With PBE, we obtain for tetragonal C1 Ge1 Si2(100) [P-4m2] (t_film = 12.2 Å) a vacuum work function of 4.3 eV.
With PBEsol, we obtain for a thin film exposing the (11-20) face of nickel arsenide (NiAs) (approximately 7 Å thick, with Fe on the outermost Ni sites) a vacuum work function of 5.0 eV.
Calculations on the (100) surface of TiCoNiSi2 [I-4m2] (7.1 Å film) with PBE yield a vacuum work function of 4.4 eV.
With PBEsol, we obtain for the (100) surface of Hf5NbN6 [C2/m] (4.7 Å film) a vacuum work function of 3.7 eV.
With PBE, we obtain for orthorhombic Ge2 Pt3(100) [Cmcm] (t_film = 5.3 Å) a vacuum work function of 5.1 eV.
Calculations on monoclinic Al4 Mo1 Ti1(001) [C2/m] (t_film = 18.1 Å) with optB88-vdW yield a vacuum work function of 4.4 eV.
Calculations on monoclinic C4 Hf2 Mo1 Ti1(010) [C2/m] (t_film = 6.3 Å) with PBE yield a vacuum work function of 3.7 eV.
Calculations on the (001) surface of Pt3Ag2 [C2/m] (9.0 Å film) with PBEsol yield a vacuum work function of 4.5 eV.
Calculations on orthorhombic Li2 Mg1(100) [Cmcm] (t_film = 4.9 Å) with PBEsol yield a vacuum work function of 2.8 eV.
Calculations on trigonal Ni2 Pd1(11-20) [P-3m1] (t_film = 4.0 Å) with vdW-DF-cx yield a vacuum work function of 4.4 eV.
Calculations on a thin film exposing the (010) face of Pt1 Si2 Ti1 (about 9 Å thick, orientation given in the ordered crystal's axes, with aluminum in place of the outermost silicon) with PBE yield a vacuum work function of 4.5 eV.
Calculations on eta-AuSn4(001) [Ccce] (t_film = 10.0 Å) with PBE yield a vacuum work function of 4.3 eV.
With PBEsol, we obtain for the (110) surface of half-Heusler NiMnSb [F-43m] (6.3 Å film) a vacuum work function of 4.3 eV.
With PBEsol, we obtain for cubic Ag1 Cd1 Sb1(110) [F-43m] (t_film = 11.6 Å) a vacuum work function of 4.6 eV.
Calculations on trigonal Ta1 W2(10-10) [P-3m1] (t_film = 3.9 Å) with PBEsol yield a vacuum work function of 4.4 eV.
Calculations on tetragonal Nb1 Ru2 Ti1(110) [P4/mmm] (t_film = 8.6 Å) with AM05 yield a vacuum work function of 4.1 eV.